compound  space group  system  theory  remark  result
orthorhombic KGaSb4  Pnma, No. 62  -  r2SCAN0  -  calculated widest gap in the density of states around E_F 1.576 eV; calculated energy gap between occupied and unoccupied states 1.576 eV
HgZnS2  R3m  neutral Hg-on-Zn antisite, 28-atom cell  GW (G0W0@r2SCAN)  -  calculated widest gap in the density of states around E_F 0.846 eV; calculated energy gap between occupied and unoccupied states 0.846 eV
MgZn7S7Se  P3m1  N substituting for S (site 6 of 7), 1 in 21  r2SCAN  -  calculated widest gap in the density of states around E_F 2.256 eV; calculated energy gap between occupied and unoccupied states 0.000 eV
LiFeSn2O6  C2/c  Cd substituting for Fe, 1 in 4  HSE06  not the ground state  calculated widest gap in the density of states around E_F 2.564 eV; calculated energy gap between occupied and unoccupied states 0.070 eV; total spin magnetic moment of the cell 14 Bohr magnetons; highest spin magnetic moment among all atomic sites 4.104 Bohr magnetons